Simulation summary

[HSE06 on r2SCAN geometries] non-crystalline InGaZnO4 formed by cooling at 3 kelvin per picosecond, O atom (neighbours Ga at 1.87 Å (which has 4 O), In at 2.13 Å (5 O), Zn at 2.15 Å (5 O), In at 2.55 Å (6 O); 3.91 Å from the defect) at interstitial H (charge -1; as H on metal; nearest metals Zn at 1.6 Å, Zn at 1.8 Å, Ga at 3.0 Å, Zn at 3.4 Å and Zn at 3.4 Å) (remark: such values missed their lab check; a learned potential made the glass; usually not the lowest form at this charge; includes a lasting rearrangement of the glass): ¹⁷O quadrupole coupling constant (C_Q) = -3.06 MHz, electric field gradient asymmetry parameter = 0.50